DFT results

- alpha-Al<sub>2</sub>O<sub>3</sub> (#167), V<sub>O</sub>-N<sub>O</sub> complex, charge +3, atom: Al with 3 O at 1.75 to 1.76 Å and 1 N at 1.80 Å, 1.8 Å from the defect: DFT-r2SCAN ground-state Bader charge of Al 2.46 e, Bader charge difference Δq of Al (defective minus pristine crystal) -0.05 e
- bare NiAl(110) surface, surface Al atom (bonded to 6 Ni and 3 Al, and to O of the adsorbate; 0.2 Å above the adsorbate-free surface's top heavy atom; one of 2 alike) beside intact adsorbed Si(OEt)4, coverage 1.08 × 10¹⁴ cm⁻²: r2SCAN on r2SCAN+rVV10 geometries (remark: partly dissociated, with a bond stretched by over 18%) Bader charge on Al in the ground state 1.86 e, q<sub>Bader</sub>(Al) with the core hole (hole charge included) 0.55 e, highest minus lowest initial-state Al 2p3/2 core-level shift (CLS) among like atoms 0.31 eV
- W (#229), Al substituting for W at the unstable stacking fault for 1/2[11-1] slip on (112): DFT-r2SCAN Q<sub>Bader</sub>(Al), site nearest the fault plane 1.58 e, nearest-neighbour distance of Al at the site closest to the fault plane 2.677 Å, Bader charge on Al in the bulk-like region far from the fault 1.57 e, shortest interatomic distance to Al at a site far from the fault 2.765 Å, relaxation volume at a bulk-like site far from the fault plane -1.4 Å³
- Cu (#225), Cu-site Al at the (111) ESF: DFT-r2SCAN Q<sub>Bader</sub>(Al), site nearest the fault plane 1.75 e, nearest-neighbour distance of Al at the site closest to the fault plane 2.542 Å, Bader charge on Al in the bulk-like region far from the fault 1.75 e, shortest interatomic distance to Al at a site far from the fault 2.541 Å, relaxation volume at a bulk-like site far from the fault plane 2.6 Å³
- wurtzite AlN, Sb<sub>N</sub> center, charge 0, atom: Al with 4 N at 1.92 to 1.94 Å, 3.1 Å from the defect: DFT-r2SCAN ground-state Bader charge of Al 2.40 e, Bader charge difference Δq of Al (defective minus pristine crystal) 0.00 e
- Al atom dissolved interstitially in amorphous SiO<sub>2</sub>, charge q = 0, average of all cells: DFT-r2SCAN (remark: a learned potential made the glass; charge or spin leaves the guest in some cells) atoms-in-molecules charge of Al at the migration TS 0.68 e, total spin moment at the transition state (TS) of the hop 1 μB, nearest-neighbour distance of Al at the migration saddle point 2.21 Å, E<sub>strain</sub> of the glass (transition state of migration) 1.63 eV
- interstitial Al impurity in hydrogenated silicon carbonitride dielectric (amorphous SiCN:H, [H] = 39 at.%), charge state +3, ground-state site in each structural model, averaged over models: DFT-r2SCAN (remark: the glass is a bond-switching model) Bader partial charge of aluminum 2.46 e, total spin moment of the cell 0 μB
- bare RuAl(110) surface, surface Al atom (bonded to 6 Ru and 3 Al, and to 2 Si of the adsorbate; level with the adsorbate-free surface's top heavy atom) beside reacted trisilylamine (split into H4NSi3 (on Al and Ru) and 5 × H (on Ru)), coverage 1.00 × 10¹⁴ cm⁻²: r2SCAN on r2SCAN+rVV10 geometries (remark: other products may be lower) Bader charge on Al in the ground state 2.01 e, q<sub>Bader</sub>(Al) with the core hole (hole charge included) 0.59 e
- (101) surface of α-cristobalite SiO<sub>2</sub> with a single-silanol density of 4.9 nm⁻², Al atom (bonded to 3 C, and to O of the surface) of intact adsorbed AlEt3, coverage 0.61 × 10¹⁴ cm⁻²: r2SCAN on r2SCAN+rVV10 geometries Bader charge on Al in the ground state 2.29 e, q<sub>Bader</sub>(Al) with the core hole (hole charge included) 2.34 e, core-hole-induced increase in the adsorbate's Bader electron count (overestimates CT) 0.11
- wurtzite GaN (P63mc), Al on Ga's site next to interstitial H, charge +1, atom: Al with 4 N at 1.87 to 1.90 Å, part of the defect: DFT-r2SCAN ground-state Bader charge of Al 2.41 e
- Ag (#225), Al substituting for Ag at an intrinsic stacking fault (ISF) on (111): r2SCAN (VASP) Q<sub>Bader</sub>(Al), site nearest the fault plane 1.0 e, closest aluminum–silver contact at the position nearest the plane of the fault 2.874 Å, distance of the Al atom from its nominal position when occupying the site nearest the fault plane 0.00 Å, Bader charge on Al in the bulk-like region far from the fault 1.0 e, minimum Al–Ag distance far from the fault plane 2.873 Å, off-center displacement of Al far from the fault 0.00 Å
- bare Al(111), surface Al atom (bonded to 9 Al, and to Cl of the adsorbate; 0.2 Å above the adsorbate-free surface's top heavy atom; one of 2 alike) beside intact adsorbed SiH2Cl2, coverage 0.91 per nm²: r2SCAN on r2SCAN+rVV10 geometries (remark: partly dissociated, with a bond stretched by over 18%; at best metastable, as a reacted form is lower) Bader charge on Al in the ground state 0.55 e, q<sub>Bader</sub>(Al) with the core hole (hole charge included) -0.70 e
- Mo(110), with half a layer of O in threefold hollows (2×1), Al atom (in CH3AlCl; bonded to C and Cl, and to 2 O of the surface) of reacted AlMe2Cl (split into CH3AlCl (on Mo and O) and CH3 (on Mo)), coverage 0.89 per nm²: r2SCAN on r2SCAN+rVV10 geometries (remark: other products may be lower) Bader charge on Al in the ground state 2.37 e, q<sub>Bader</sub>(Al) with the core hole (hole charge included) 2.60 e, core-hole-induced increase in the adsorbate's Bader electron count (overestimates CT) 0.49
- H-terminated Si(100)-(2×1) (one H per dimer atom), Al atom (in C4H10AlO; bonded to O and C, and to Si of the surface) of the adsorbed product of the step Si-H* + AlMe2(OiPr) → Si-AlMe(OiPr)* + CH4, coverage 0.85 × 10¹⁴ cm⁻²: r2SCAN on r2SCAN+rVV10 geometries (remark: the product may have lower forms) Bader charge on Al in the ground state 2.17 e, q<sub>Bader</sub>(Al) with the core hole (hole charge included) 1.54 e, core-hole-induced increase in the adsorbate's Bader electron count (overestimates CT) 1.17
- rutile SnO2 (P42/mnm), Al on Sn's site next to a vacancy of O, charge +1, atom: Al with 5 O at 1.77 to 1.92 Å, part of the defect: DFT-r2SCAN ground-state Bader charge of Al 2.50 e
- β-Si3N4(0001) with 6.0 F and 6.0 NH per nm², Al atom (in C4H10AlO; bonded to O and C, and to 2 F of the surface) of reacted AlMe2(OiPr) (split into C4H10AlFO (with F from the slab, on F) and CH3 (on Si)), coverage 0.67 × 10¹⁴ cm⁻²: r2SCAN on r2SCAN+rVV10 geometries (remark: other products may be lower) Bader charge on Al in the ground state 2.42 e, q<sub>Bader</sub>(Al) with the core hole (hole charge included) 2.77 e, core-hole-induced increase in the adsorbate's Bader electron count (overestimates CT) 0.18
- Ru (#194), brittle cleavage along a (0001) sheet of Al solutes occupying Ru lattice sites, Al coverage 3.95 atoms nm⁻² or 1 per 4 primitive 1×1 cells of the plane, no net cell charge, cut through a 2.13 Å interlayer gap, Al embedded in the bulk before separation: DFT-r2SCAN partial charge on aluminum from Bader analysis 2.05 e, shortest Al-Ru interatomic distance 2.67 Å, expansion perpendicular to the sheet -0.02 Å
- one Al atom on free-standing monolayer 1H-MoS2 with a 21.8° tilt boundary of pentagons and heptagons, with S-S bonds, where it lands: r2SCAN+rVV10 Bader partial charge of aluminum 1.02 e, nearest-neighbour Al–S distance 2.55 Å
- monoclinic HfO<sub>2</sub>, N<sub>O</sub>-Al<sub>Hf</sub> complex, charge +2, on the O site with 3 Hf at 2.04 to 2.14 Å, atom: Al with 4 O at 1.82 to 1.90 Å and 1 N at 1.89 Å, part of the defect: DFT-r2SCAN ground-state Bader charge of Al 2.48 e
- Al atom dissolved interstitially in amorphous MgSiO<sub>3</sub>, charge state +3, ground-state site in each structural model, averaged over models: DFT-r2SCAN (remark: a learned potential made the glass) Bader partial charge of aluminum 2.59 e, total spin moment of the cell 0 μB
- Al atom dissolved interstitially in amorphous Ta<sub>50</sub>Si<sub>20</sub>N<sub>30</sub>, inserted into the largest voids, then relaxed, average over sites: DFT-r2SCAN (remark: a learned potential made the glass) Bader effective charge of Al at its stable site, positive for electron loss 1.79 e, Bader atomic volume of Al in the relaxed resting position 7.0 Å³, Al magnetic moment at the energy minimum 0.0 μB, relaxed NN distance around Al 2.02 Å
- Al atom dissolved interstitially in amorphous Ru<sub>37</sub>Ta<sub>37</sub>N<sub>26</sub>, inserted into the largest voids, then relaxed, average over sites: DFT-r2SCAN (remark: a learned potential made the glass) Bader effective charge of Al at its stable site, positive for electron loss 2.42 e, Bader atomic volume of Al in the relaxed resting position 3.9 Å³, Al magnetic moment at the energy minimum 0.0 μB, relaxed NN distance around Al 1.96 Å
- GaSb (#216), substitutional Al on the Ga sublattice at an anti-phase boundary on (110), net charge 0 e: r2SCAN (VASP) Q<sub>Bader</sub>(Al), site nearest the fault plane 1.7 e, closest aluminum–gallium contact at the position nearest the plane of the fault 2.474 Å, distance of the Al atom from its nominal position when occupying the site nearest the fault plane 0.06 Å, Bader charge on Al in the bulk-like region far from the fault 1.7 e, minimum Al–Sb distance far from the fault plane 2.669 Å, off-center displacement of Al far from the fault 0.00 Å
- one Al atom on suspended single-layer 1H-WS<sub>2</sub> with two vertically aligned S vacancies, one per face, relaxed adsorption geometry: r2SCAN+rVV10 Bader partial charge of aluminum 0.97 e, Hirshfeld spin moment of Al 0.93 μB, total spin moment of the cell 3 μB, nearest-neighbour Al–W distance 2.71 Å
- an extra Al atom in amorphous MgAl2O4, charge +3, mean over cells: DFT-r2SCAN (remark: a learned potential made the glass) Bader charge of aluminum (Al) at the beginning of the diffusion hop 2.58 e, N↑ − N↓ in the initial state of migration 0 μB, minimum Al–neighbour separation at the beginning of the migration path 1.76 Å, network deformation energy of the glass in the initial configuration of the diffusion hop 8.27 eV
- zincblende AlAs (#216), O<sub>As</sub> center, net charge -1 e: DFT-r2SCAN average net Bader charge of 2 aluminum atoms at a distance of 1.8 Å from the defect centre 2.12 e, Q_Al (Bader, single atom at r = 2.0 Å from the defect centre) 1.66 e, Q_Al (Bader, single atom at r = 3.1 Å from the defect centre) 1.26 e, q<sub>Bader</sub>(As) at 3.4 Å from the defect centre (mean of 2 atoms, lower-valued of 2 distinct sets there) -2.00 e, q<sub>Bader</sub>(As) for one atom 3.4 Å from the defect center (higher of 2 distinct values at this distance) -1.88 e, average net Bader charge of 2 arsenic atoms at a distance of 3.7 Å from the defect centre -1.99 e
- NiSi (#62), interstitial Al (Al<sub>i</sub>) diffusion, short axis b, intermediate axis a, long axis c: DFT-r2SCAN net Bader charge of the Al atom in the transition state 2.11 e, μ(Al) at the transition state 0.0 μB, saddle-point relaxation volume 20.4 Å³, minimum Al-Ni distance at the transition state 2.21 Å, minimum Al-Si distance at the transition state 2.36 Å